Computed values

HgCa2Si [Fm-3m, #225] was studied in MACE-MPA-0 (machine-learned potential), where its wavenumber of the lowest-lying optical phonon at the Brillouin zone centre (negative if imaginary) equals 90.31 1/cm.
HgCd2SSe2 [Cmc21, #36] was studied in PBEsol, where its wavenumber of the lowest-lying optical phonon at the Brillouin zone centre (negative if imaginary) equals 27.77 1/cm.
MgBaOS [P63mc, #186] (with the lattice vectors of BaCdOS) was studied in r²SCAN, where its wavenumber of the lowest-lying optical phonon at the Brillouin zone centre (negative if imaginary) equals 45.39 1/cm, its mean clamped-ion dielectric constant equals 3.724, its zero-frequency electronic refractive index (directional average) equals 1.930 and its extraordinary minus ordinary refractive index equals -0.083.
Within SevenNet-0 (machine-learned potential), YLu2ScO6 [P1] is found to have a wavenumber of the lowest-lying optical phonon at the Brillouin zone centre (negative if imaginary) of 83.27 1/cm.
Within PET-OMat-S (machine-learned potential), ZrHfMg2N4 [P2/m, #10] is found to have a wavenumber of the lowest-lying optical phonon at the Brillouin zone centre (negative if imaginary) of 102.6 1/cm.
Within PET-OMAD-S (machine-learned potential), Pb2ZnCdAs4 [I-4, #82] (with the lattice vectors of CdZnPb2Sb4) is found to have a wavenumber of the lowest-lying optical phonon at the Brillouin zone centre (negative if imaginary) of 45.43 1/cm.
WTa3Ti2C3 [P3m1, #156] was studied in PET-OMAD-S (machine-learned potential), where its wavenumber of the lowest-lying optical phonon at the Brillouin zone centre (negative if imaginary) equals 45.26 1/cm.
BaRh2GeAs [I4mm] (-1.5% biaxial strain in the (001) plane) was studied in HSE06, where its wavenumber of the lowest-lying optical phonon at the Brillouin zone centre (negative if imaginary) equals 81.22 1/cm.
Within r²SCAN, Nb5TaAs2P4 [Imm2, #44] (biaxial ε∥ = -3%, (001) plane) is found to have a wavenumber of the lowest-lying optical phonon at the Brillouin zone centre (negative if imaginary) of 59.81 1/cm.
Within HSE06+D3(BJ), V2Se3Te [P-6m2, #187] is found to have a wavenumber of the lowest-lying optical phonon at the Brillouin zone centre (negative if imaginary) of -213.9 1/cm.
Within r²SCAN, strontium hexafluoroplumbate (SrPbF6) [R-3, #148] is found to have a wavenumber of the lowest-lying optical phonon at the Brillouin zone centre (negative if imaginary) of 89.27 1/cm, a mean clamped-ion dielectric constant of 2.621, a zero-frequency electronic refractive index (directional average) of 1.619 and an extraordinary minus ordinary refractive index of 0.076.
Within PBEsol, BiNa2KO4 [I-42m, #121] is found to have a wavenumber of the lowest-lying optical phonon at the Brillouin zone centre (negative if imaginary) of 104.1 1/cm, a mean clamped-ion dielectric constant of 3.388 and a zero-frequency electronic refractive index (directional average) of 1.841.
Within PBEsol, Zn4CdS3Te2 [R3m, #160] is found to have a wavenumber of the lowest-lying optical phonon at the Brillouin zone centre (negative if imaginary) of 27.61 1/cm.
Within LDA, ZrRuFeSn [F-43m] is found to have a wavenumber of the lowest-lying optical phonon at the Brillouin zone centre (negative if imaginary) of 198.2 1/cm.
Within PBEsol, InGaB2N4 [I-42m] (-0.8% biaxial strain in the (110) plane) is found to have a wavenumber of the lowest-lying optical phonon at the Brillouin zone centre (negative if imaginary) of 207.7 1/cm, a mean κ_lat (T = 300 K) of 41.17 W/mK, an in-plane (⊥ c) lattice thermal conductivity at 300 K of 41.59 W/mK, a c-axis component of the lattice thermal conductivity tensor at 300 K of 40.33 W/mK and an orientation-averaged phonon thermal conductivity at 300 K for isotopically pure material of 42.02 W/mK.
Within PET-OMat-S (machine-learned potential), Ni4N [Pm-3m] (-2.4% biaxial strain in the (001) plane, other dimensions held) is found to have a wavenumber of the lowest-lying optical phonon at the Brillouin zone centre (negative if imaginary) of 88.06 1/cm.
Within PET-OMat-S (machine-learned potential), Cd5La [P6/mmm, #191] is found to have a wavenumber of the lowest-lying optical phonon at the Brillouin zone centre (negative if imaginary) of -30.41 1/cm.
MoF2Cl2 [P2/c, #13] (4.5 GPa) was studied in rVV10, where its wavenumber of the lowest-lying optical phonon at the Brillouin zone centre (negative if imaginary) equals 82.97 1/cm.
Within r²SCAN, SnIn2ZnN4 [I-4, #82] (under +6.75% shear between [100] and [001]) (remark: doubtful: differences from other cells or methods may come from unequal k-meshes, smearings or other settings) is found to have a wavenumber of the lowest-lying optical phonon at the Brillouin zone centre (negative if imaginary) of 127.3 1/cm.
chromium diarsenide (CrAs2) [C2/m, #12] ([001] axis strained uniaxially by +3%) was studied in r²SCAN, where its wavenumber of the lowest-lying optical phonon at the Brillouin zone centre (negative if imaginary) equals 131.3 1/cm.
Within PET-MAD-S 1.6+D3(BJ) (machine-learned potential), Hg6MgTe7 [R3m, #160] (ε = +1.6% along [0001], all other strain components zero) is found to have a wavenumber of the lowest-lying optical phonon at the Brillouin zone centre (negative if imaginary) of 12.31 1/cm.
Fe2CaSi2 [I4/mmm, #139] (ε = +2% along [100], all other strain components zero) was studied in HSE06 (remark: doubtful), where its wavenumber of the lowest-lying optical phonon at the Brillouin zone centre (negative if imaginary) equals 137.4 1/cm.
CuCd5 [P4/mmm, #123] was studied in PET-OMAD-S (machine-learned potential), where its wavenumber of the lowest-lying optical phonon at the Brillouin zone centre (negative if imaginary) equals 30.30 1/cm.
Within PBEsol, InLu2 [P63/mmc, #194] is found to have a wavenumber of the lowest-lying optical phonon at the Brillouin zone centre (negative if imaginary) of 46.59 1/cm.